First-principles data

harmonic transition-state theory on r2SCAN+rVV10//rev-vdW-DF2 predicts that the reaction CH3C(CH2)(CH3)NH2* → CH3C(CH2)2NH2* + H* on Mo/N-terminated β-Mo2N(001) (remark: the same calculation in rev-vdW-DF2 missed its lab check on barriers) has a log₁₀ of the forward rate constant kf (s⁻¹) at 200 °C of 7.3, a log₁₀ of the forward rate constant kf (s⁻¹) at 300 °C of 8.2, a log₁₀ of the forward rate constant kf (s⁻¹) at 400 °C of 8.9 and a log10 kb (s⁻¹ per site, unit coverages) at 300 °C of 4.1.

harmonic transition-state theory on r2SCAN+rVV10//rev-vdW-DF2 predicts that the reaction CH2CHCHCH2O* + O* → CH2CHCCH2O* + OH* on the Ru(10-11) surface (remark: the same calculation in rev-vdW-DF2 missed its lab check on barriers) has a lg(kf/s⁻¹) at 200 °C, site-normalised, unit coverages of 0.4, a lg(kf/s⁻¹) at 300 °C, site-normalised, unit coverages of 2.7, a lg(kf/s⁻¹) at 400 °C, site-normalised, unit coverages of 4.3 and a log10 kb (s⁻¹ per site, unit coverages) at 300 °C of 3.2.

harmonic transition-state theory on RPBE//rev-vdW-DF2 gives the elementary step Al(CH3)3Cl* + * → Al(CH3)3* + Cl* on Al3Ta(110) with Al termination (remark: only an estimate, as no saddle converged) a log₁₀ of the forward rate constant kf (s⁻¹) at 200 °C of 10.8, a log₁₀ of the forward rate constant kf (s⁻¹) at 300 °C of 11.3, a log₁₀ of the forward rate constant kf (s⁻¹) at 400 °C of 11.6 and a log10 kb (s⁻¹ per site, unit coverages) at 300 °C of 11.3.

harmonic transition-state theory on RPBE//rev-vdW-DF2 predicts that *CH4 → *CH3 + *H over Mo(110) has a log₁₀ of the forward rate constant kf (s⁻¹) at 200 °C of 0.2, a log₁₀ of the forward rate constant kf (s⁻¹) at 300 °C of 1.8, a log₁₀ of the forward rate constant kf (s⁻¹) at 400 °C of 3.0, a log10 kb (s⁻¹ per site, unit coverages) at 300 °C of 1.3 and a log10 of the reaction probability per gas-surface collision at 300 °C of -11.2.

harmonic transition-state theory on optB88-vdW//rev-vdW-DF2 gives the surface reaction Al(CH3)2ClI* + TiI3* → Ti(CH3)I3* + Al(CH3)ClI* on the Al-terminated γ-TiAl(110) surface (remark: the same calculation in rev-vdW-DF2 missed its lab check on barriers; the saddle is only one stage's, and another may be higher; the barrier may be too low, as DFT didn't follow the whole path; DFT didn't follow the whole path) a lg(kf/s⁻¹) at 200 °C, site-normalised, unit coverages of 3.1, a lg(kf/s⁻¹) at 300 °C, site-normalised, unit coverages of 4.7, a lg(kf/s⁻¹) at 400 °C, site-normalised, unit coverages of 5.7 and a log10 kb (s⁻¹ per site, unit coverages) at 300 °C of 3.5.

harmonic transition-state theory on rev-vdW-DF2 gives *CF2O → *CF2 + *O over Ir(211) (remark: this method missed its lab check on barriers) a log₁₀ of the forward rate constant kf (s⁻¹) at 200 °C of 4.2, a log₁₀ of the forward rate constant kf (s⁻¹) at 300 °C of 5.7, a log₁₀ of the forward rate constant kf (s⁻¹) at 400 °C of 6.7, a log10 kb (s⁻¹ per site, unit coverages) at 300 °C of 0.4 and a log10 of the reaction probability per gas-surface collision at 300 °C of -1.9.

harmonic transition-state theory on RPBE//rev-vdW-DF2 predicts that the reaction Ti(CH3CH(CH3)O)2(NH)* → Ti(CH3CH(CH3)O)(NH)* + CH3CH(CH3)O* on N/Ti-terminated TiN(100) has a log₁₀ of the forward rate constant kf (s⁻¹) at 200 °C of -5.6, a log₁₀ of the forward rate constant kf (s⁻¹) at 300 °C of -2.4, a log₁₀ of the forward rate constant kf (s⁻¹) at 400 °C of -0.2 and a log10 kb (s⁻¹ per site, unit coverages) at 300 °C of 5.4.

harmonic transition-state theory on optB88-vdW//rev-vdW-DF2 gives the dissociation of adsorbed CH3NC(CH3)NCH2 into adsorbed CH3NC(CH3)NCH and adsorbed H on the Ru/Si-terminated (110) surface of CsCl-type RuSi (remark: the same calculation in rev-vdW-DF2 missed its lab check on barriers) a log₁₀ of the forward rate constant kf (s⁻¹) at 200 °C of 4.3, a log₁₀ of the forward rate constant kf (s⁻¹) at 300 °C of 5.9, a log₁₀ of the forward rate constant kf (s⁻¹) at 400 °C of 7.0, a log10 kb (s⁻¹ per site, unit coverages) at 300 °C of 9.6 and a log10 of the reaction probability per gas-surface collision at 300 °C of 0.0.

harmonic transition-state theory on r2SCAN+rVV10//rev-vdW-DF2 gives cyclo[C(CH2CH3)(SiI3)CHCHCHCH]* dissociation to (EtCp)* and SiI3* over Si-terminated IrSi(011) (indexed with b < a < c) (remark: the same calculation in rev-vdW-DF2 missed its lab check on barriers) a log₁₀ of the forward rate constant kf (s⁻¹) at 200 °C of 0.9, a log₁₀ of the forward rate constant kf (s⁻¹) at 300 °C of 3.3, a log₁₀ of the forward rate constant kf (s⁻¹) at 400 °C of 5.0, a log10 kb (s⁻¹ per site, unit coverages) at 300 °C of -12.0 and a log10 of the reaction probability per gas-surface collision at 300 °C of 0.0.

harmonic transition-state theory on RPBE//rev-vdW-DF2 gives the reaction MoOCl4* + Si* → MoOCl3* + SiCl* on Si-terminated tetragonal MoSi2(112) precovered with 16.9 Si per nm² (cell cross-section 1.24 nm^2) (remark: the surface itself rearranges; the layer rearranges into a lower form than its reference; the layer has a lower arrangement that the search missed; the barrier may be too high, as the path starts above the reactants' lowest state; the barrier may be too low, as DFT didn't follow the whole path; DFT didn't follow the whole path; may be too fast, as any rise to the separated fragments isn't counted) a lg(kf/s⁻¹) at 200 °C, site-normalised, unit coverages of 0.5, a lg(kf/s⁻¹) at 300 °C, site-normalised, unit coverages of 2.7 and a lg(kf/s⁻¹) at 400 °C, site-normalised, unit coverages of 4.2.

harmonic transition-state theory on rev-vdW-DF2 gives the elementary step *N(CH3)2 + *N2H4 → *HN(CH3)2 + *NH2NH on the W(110) surface (remark: this method missed its lab check on barriers) a lg(kf/s⁻¹) at 200 °C, site-normalised, unit coverages of 7.9, a lg(kf/s⁻¹) at 300 °C, site-normalised, unit coverages of 8.7, a lg(kf/s⁻¹) at 400 °C, site-normalised, unit coverages of 9.3 and a log10 kb (s⁻¹ per site, unit coverages) at 300 °C of 4.0.

harmonic transition-state theory on rev-vdW-DF2 gives the reaction SiClI* → SiCl* + I* on Si-terminated MnP-type RhSi(011) (axes b < a < c) (remark: this method missed its lab check on barriers) a log₁₀ of the forward rate constant kf (s⁻¹) at 200 °C of 9.1, a log₁₀ of the forward rate constant kf (s⁻¹) at 300 °C of 9.7, a log₁₀ of the forward rate constant kf (s⁻¹) at 400 °C of 10.2 and a log10 kb (s⁻¹ per site, unit coverages) at 300 °C of 9.5.